- hydroxylated (-111) surface of monoclinic ZrO2 with 4.5 bridging OH groups per nm², surface Zr atom (bonded to 6 O, and to N of the adsorbate; 1.5 Å below the adsorbate-free surface's top heavy atom; one of 2 alike) beside intact adsorbed ZrCp(NMe2)3, coverage 0.75 × 10¹⁴ cm⁻²: HSE06 ΔSCF on r²SCAN+rVV10 geometries (remark: its lab check passed, but had no case like this; partly dissociated, with a bond stretched by over 18%; its calibration, in a metal, may not carry over; a bond of the surface opens; less sure for a transition metal in a compound) Zr 3d5/2 BE (vs. E_vac of the adsorbate-free surface, one-point calibration to experiment) 186.11 eV